DFT results

an isolated slab with 8 metal-atom layers built from bulk P21/c ZrO<sub>2</sub> in the (110) orientation (39 Å² surface cell, 4 H<sub>2</sub>O added to each of the top and bottom faces) was studied in r²SCAN+rVV10 (remark: not checked against measurements; some molecules are loosely bound and turn easily; sensitive to the arrangement of H), where its magnitude of the vacuum potential step across the slab equals 0.00 eV and its change in ionization potential relative to the bare film (from the bulk VBM, averaged over both surfaces) equals 0.72 eV.

a freestanding anatase (I41/amd) TiO<sub>2</sub> (001) slab with 6 cation layers (2 by 2 cell, each surface having taken up 6 H<sub>2</sub>O for every 57 Å²) was studied in PBEsol on r²SCAN+rVV10 geometries (remark: not checked against measurements; some molecules are loosely bound and turn easily; sensitive to the arrangement of H), where its magnitude of the vacuum potential step across the slab equals 0.08 eV.

an unsupported 3-cation-layer HfO<sub>2</sub> (101) slab cleaved from the tetragonal P42/nmc phase (planes indexed using lattice constants 3.6, 3.6, 5.2 Å, after adsorption of 4 H<sub>2</sub>O on each face of the 45 Å² cell) was studied in r²SCAN on r²SCAN+rVV10 geometries (remark: not checked against measurements; it may have no barrier to the lower form; sensitive to the arrangement of H; only metastable), where its magnitude of the vacuum potential step across the slab equals 0.00 eV.

Within PBEsol on r²SCAN+rVV10 geometries, an isolated slab of 6 cation layers cut parallel to the (100) plane of β-Ga<sub>2</sub>O<sub>3</sub> (space group C2/m) (indexing cell 12.2 × 3.0 × 5.8 Å, surface cell 2×1, HF coverage per face: 2 per 35 Å²) (remark: not checked against measurements; sensitive to the arrangement of H) is found to have a magnitude of the vacuum potential step across the slab of 0.01 eV.

a free-standing (100) film of 6 cation layers cut from α-PbO2-type (Pbcn) SnO2 (indexed on a 4.7 × 5.7 × 5.2 Å cell, with 2 HF taken up on each face per 30 Å² cell) was studied in r²SCAN on r²SCAN+rVV10 geometries (remark: not checked against measurements; sensitive to the arrangement of H), where its magnitude of the vacuum potential step across the slab equals 0.00 eV.

Within r²SCAN+rVV10, an isolated slab with 6 metal-atom layers built from bulk P21/c Hf<sub>0.5</sub>Zr<sub>0.5</sub>O<sub>2</sub> in the (100) orientation (alternating planes of hafnium and zirconium, uptake of 1 HCl per 27 Å² cell on each face) (remark: not checked against measurements; sensitive to the arrangement of H) is found to have a magnitude of the vacuum potential step across the slab of 0.04 eV and a change in ionization potential relative to the bare film (from the bulk VBM, averaged over both surfaces) of 0.86 eV.

Within r²SCAN on r²SCAN+rVV10 geometries, a substrate-free film with 6 layers of cations cut parallel to (001) from a theta-phase Al<sub>2</sub>O<sub>3</sub> crystal (C2/m) (indexing cell 11.8 × 2.9 × 5.6 Å, surface cell 2×1, H<sub>2</sub>O coverage per face: 1 per 34 Å²) (remark: not checked against measurements; sensitive to the arrangement of H) is found to have a magnitude of the vacuum potential step across the slab of 0.00 eV.

Within r²SCAN on r²SCAN+rVV10 geometries, a freestanding (101)-oriented rutile GeO<sub>2</sub> (P42/mnm) film 6 cation layers thick (2 by 1 cell, each surface having taken up 1 NH<sub>3</sub> for every 46 Å²) (remark: not checked against measurements; sensitive to the arrangement of H) is found to have a magnitude of the vacuum potential step across the slab of 0.00 eV.

Within r²SCAN+rVV10, a self-standing CeO<sub>2</sub>(100) film of 6 cationic layers derived from the bulk Fm-3m fluorite structure (29 Å² surface cell, 2 H<sub>2</sub>O added to each of the top and bottom faces) (remark: not checked against measurements; sensitive to the arrangement of H) is found to have a magnitude of the vacuum potential step across the slab of 0.00 eV and a change in ionization potential relative to the bare film (from the bulk VBM, averaged over both surfaces) of -1.28 eV.